Calculated properties

When Mo(CO)6 adsorbed on a full inhibitor layer of pyridine (bound by pyridine → C5H4N* + ½ H2; 4.5 per nm²) on clean (100) surface of TiN (supercell area of 1.78 nm²) is calculated with transition-state theory on r2SCAN+rVV10 (remark: not checked against measurements; its electronic state is in doubt; with estimated vibrations), the log10 of the rate constant of molecular desorption in s⁻¹ (150 °C) is 12.4.

When Hf(NO3)4 adsorbed on a full inhibitor layer of aniline (bound by aniline + OH* → C6H6N* + H2O; 4.2 per nm²), less one molecule per cell, on amorphous HfO2 with 6.7 OH per nm² (1.19 nm² cell, gas at 10 Pa) is calculated with transition-state theory on optB88-vdW//r2SCAN+rVV10 (remark: not checked against measurements; one patch of a glass that a learned potential made; with estimated vibrations), the log10 of the equilibrium fractional coverage by the intact molecule, ignoring reactions (250 °C) is -5.2.

When the reaction RuCpEt(CO)2 → Ru(C5H5)Et(CO)* + CO (RuCpEt(CO)2 = dicarbonyl(cyclopentadienyl)(ethyl)ruthenium) at a full inhibitor layer of acetic acid (bound by AcOH + OH* → C2H3O2* + H2O; 3.4 per nm²), less one molecule per cell, on amorphous SiO2 surface with an OH density of 4.1 nm⁻² (in-plane cell area 1.45 nm², pressure of the gas 10 Pa) is calculated with transition-state theory on r2SCAN+rVV10 (remark: not checked against measurements; an unconfirmed saddle; one patch of a glass that a learned potential made; the slab has a lower form; with estimated vibrations), the log10 of the prefactor of the reaction from the adsorbed state in s⁻¹ (250 °C) is 13.1 and the log10 of the rate constant of the reaction from the adsorbed state in s⁻¹ (250 °C) is -9.1.

When the reaction [C8H17O3P]H* + RuO4 → [C8H17O3P]ORuO2(OH)* at a full inhibitor layer of octylphosphonic acid (bound by OctPO3H2 → PC8H18O3* + ½ H2; 5.7 per nm²) on clean (0001) facet of Ru (supercell area of 1.57 nm²) is calculated with rev-vdW-DF2//r2SCAN+rVV10 (remark: not checked against measurements), the transition-state energy (relative to the separated reactants) is 0.61 eV, the activation barrier (from the adsorbed state) is 1.43 eV and the reaction energy (from the separated reactants to the adsorbed products) is -1.06 eV.